Simulation summary

1. rutile TiO2, (100) film clamped to the lattice of RhO2, space group Pnn2: GGA-PBEsol (remark: not checked against measurements) lowest zone-center optical phonon (24-atom cell, no LO-TO splitting) 71 cm-1, highest zone-center optical phonon (24-atom cell, no LO-TO splitting) 819 cm-1